Calculated properties

Formula, System, Functional, Remark, IR intensity per cell from the dynamic dipole normal to the surface [km/mol]
"Ir(111), with a quarter layer of O in fcc hollows (2×2)", "band of the bend of CH bonded to two C and Ru (mixed with the skeletal bend at CH bonded to two C and Ru; the 6th highest in wavenumber of 6 such; 5 modes per cell) at the reacting site after the step RuCp2 → Ru(C5H5)* + C5H5*, 1.0 nm² cell", r2SCAN+rVV10, not checked against measurements; the product may have lower forms, 24